Simulation summary

[r2SCAN+rVV10] amorphous sp²-bonded BN, one Xe atom, at one cell's lowest site, centred 3.22 Å from the nearest atom of the undisturbed glass, closest contact Xe to B 3.23 Å, at rest (remark: the glass is a bond-switching model): harmonic wavenumber of the guest with the glass held still (highest mode) = 80 cm-1, harmonic wavenumber of the guest with the glass held still (2nd highest mode) = 40 cm-1, harmonic wavenumber of the guest with the glass held still (3rd highest mode) = 40 cm-1
[r2SCAN+rVV10] amorphous hydrogenated silicon-rich nitride (SiN:H) with 13 atomic percent hydrogen (simulation cell Si52N56H16), one H2O molecule, at rest in the lowest-energy site of one cell, centered 2.38 Å from the nearest atom of the pristine glass, shortest contact H–N 2.06 Å (remark: the glass is a bond-switching model; for the intact gas, which may also react with the glass): harmonic wavenumber of the guest with the glass held still (highest mode) = 3780 cm-1, harmonic wavenumber of the guest with the glass held still (2nd highest mode) = 3550 cm-1, harmonic wavenumber of the guest with the glass held still (3rd highest mode) = 1600 cm-1, harmonic wavenumber of the guest with the glass held still (4th highest mode) = 610 cm-1, harmonic wavenumber of the guest with the glass held still (5th highest mode) = 340 cm-1, harmonic wavenumber of the guest with the glass held still (6th highest mode) = 230 cm-1
[r2SCAN+rVV10] a-SiOCN containing 11 at.% H (Si40O40N18C10H14 cell), one CH4 molecule, at rest in the lowest-energy site of one cell, centered 2.79 Å from the nearest atom of the pristine glass, shortest H–H contact 2.25 Å (remark: the glass is a bond-switching model): harmonic wavenumber of the guest with the glass held still (highest mode) = 3140 cm-1, harmonic wavenumber of the guest with the glass held still (2nd highest mode) = 3120 cm-1, harmonic wavenumber of the guest with the glass held still (3rd highest mode) = 3100 cm-1, harmonic wavenumber of the guest with the glass held still (4th highest mode) = 2990 cm-1, harmonic wavenumber of the guest with the glass held still (5th highest mode) = 1550 cm-1, harmonic wavenumber of the guest with the glass held still (6th highest mode) = 1540 cm-1
[r2SCAN+rVV10] fluorinated silicate glass (SiOF) containing 7 at.% F (Si36F8O68 cell), one H2O molecule, at rest in the lowest-energy site of one cell, centered 2.64 Å from the nearest atom of the pristine glass, shortest contact H–O 1.91 Å (remark: the glass is a bond-switching model): harmonic wavenumber of the guest with the glass held still (highest mode) = 3830 cm-1, harmonic wavenumber of the guest with the glass held still (2nd highest mode) = 3710 cm-1, harmonic wavenumber of the guest with the glass held still (3rd highest mode) = 1610 cm-1, harmonic wavenumber of the guest with the glass held still (4th highest mode) = 540 cm-1, harmonic wavenumber of the guest with the glass held still (5th highest mode) = 390 cm-1, harmonic wavenumber of the guest with the glass held still (6th highest mode) = 370 cm-1